Hf3B2N (P-3m1) / r2SCAN meta-GGA / formation energy from the elements -1.04 eV/atom
CuCr5Se8 (F-43m) / MACE-MPA-0 (machine-learned potential) / lowest zone-center optical phonon frequency (negative if imaginary) 78.02 cm^-1
monoclinic Rb<sub>2</sub>K<sub>2</sub>AgAuP<sub>2</sub> (Pm) / revM11 / computed smallest direct gap 5.928 eV
tetragonal CoPtNi<sub>2</sub>Cu<sub>4</sub> (I4mm) / r2SCAN meta-GGA / density of states N(E) averaged over approximately E<sub>F</sub> ± 0.2 eV 0.692 states/eV per atom / spin polarisation near the Fermi level -39.42 % / elastic constant C<sub>11</sub> 178.5 GPa / elastic constant C<sub>12</sub> 233.1 GPa / elastic constant C<sub>13</sub> 161.4 GPa / elastic constant C<sub>33</sub> 226.7 GPa
orthorhombic Mg<sub>2</sub>ZnAs<sub>2</sub> (Ibam), ε = +3% along [001], all other strain components zero / revPBE0 (remark: doubtful: the run may have ended in a false, metastable or unconverged electronic or spin state) / computed band gap 0.17 eV
rhombohedral magnesium aluminium oxide (MgAl<sub>2</sub>O<sub>4</sub>) (R3m), ε = -3.6% along [11-20], all other strain components zero / HSEsol / computed band gap 6.86 eV
tetragonal Rb<sub>3</sub>NbO<sub>4</sub> (I-42m), +4.5% biaxial (100) strain at constant perpendicular cell length / r2SCAN meta-GGA / computed band gap 3.49 eV
rhombohedral TiVMo<sub>2</sub>O<sub>6</sub> (R3) / r2SCAN meta-GGA (remark: doubtful) / magnetization M 0.31 μ_B/atom
monoclinic MoWPt<sub>4</sub>Si<sub>6</sub> (Pm) / HSE06 hybrid DFT / computed band gap 0.00 eV
Pt2Si3 (P-3m1) / r2SCAN meta-GGA / computed band gap 0.00 eV
monoclinic C<sub>5</sub>H<sub>11</sub>NO<sub>5</sub> (Cc), under 4 GPa pressure / HSE06+D3 / computed band gap 6.78 eV
AuAgSn4 (C2/m) / r2SCAN-L (remark: doubtful: it includes the strain energy of another functional's geometry) / relative energy E<sub>rel</sub> (reference: Imma structure) -15.18 meV/atom
orthorhombic Ti<sub>2</sub>NbSb (Ama2), biaxially strained by -2.25% in the (001) plane / LAK / density of states N(E) averaged over approximately E<sub>F</sub> ± 0.2 eV 1.113 states/eV per atom
cubic Ni<sub>7</sub>Mg (Fm-3m), +1% biaxial (001) strain at constant perpendicular cell length / DFT (PBEsol) / density of states N(E) averaged over approximately E<sub>F</sub> ± 0.2 eV 1.288 states/eV per atom / spin polarisation near the Fermi level -64.18 % / maximum local spin moment 0.447 μB / magnetocrystalline anisotropy energy (positive for an easy axis) 0.002 meV/atom / MAE per unit volume (positive for easy-axis anisotropy) 0.030 MJ/m³ / orbital magnetic moment μ<sub>L</sub> of the most magnetic species 0.034 μB
orthorhombic SnCl<sub>3</sub>Br (Pmn2<sub>1</sub>), under 0.5 GPa pressure / DFT-LDA / average electron effective mass 0.77 m_e
rhombohedral AgF<sub>2</sub>H (R-3m) / DFT-LDA / average electron effective mass 0.53 m_e
triclinic C<sub>7</sub>H<sub>16</sub>F<sub>3</sub>NO<sub>3</sub>S (P-1) / rVV10 / average electron effective mass 1.17 m_e
tetragonal MgCd<sub>2</sub>Hg<sub>2</sub>Te<sub>5</sub> (I-4m2), ε = +2% along [001], all other strain components zero / r2SCAN meta-GGA / energy relative to the unstrained structure 1.953 meV/atom / σ (uniaxial, tension positive) 0.968 GPa
cubic MgMnCoPt (F-43m), cell parameters taken from MgMnRhPt / r2SCAN meta-GGA / K<sub>0</sub> 91 GPa
cubic Ru<sub>7</sub>Co (Fm-3m) / HSE06 hybrid DFT / computed band gap 0.00 eV
monoclinic Sn<sub>4</sub>SSe<sub>3</sub> (C2/m), -1.6% uniaxial deformation along [001] / r2SCAN meta-GGA / energy relative to the unstrained structure 1.361 meV/atom / σ (uniaxial, tension positive) -0.969 GPa
Mn2NiAl2B2 (Cmmm) / DFT (PBEsol) / magnetization M 0.02 μ_B/atom
WSBr4 (P-1), at 0.5 GPa / r2SCAN+D3(BJ) (remark: doubtful) / average electron effective mass 3.43 m_e
tetragonal Co<sub>8</sub>Al (I4/mmm) / PET-OMat-S (machine-learned potential) (remark: without LO-TO splitting) / highest optical phonon frequency at Γ 313 cm^-1